Simulation summary

At the GAM level, ordered BaMg2Sb0.5As0.5Bi [Cm, No. 8] shows an enthalpy of mixing ΔH_mix from the P3m1 end members BaMg2SbBi and BaMg2AsBi of 3.181 meV per atom.